Within DFT-r2SCAN, CaMgGe (space group Pnma) (temperature: 600 K) is found to have a frequency below which phonons contribute 50% of κL of 72 cm⁻¹ and a frequency below which phonons contribute 90% of κL of 130 cm⁻¹.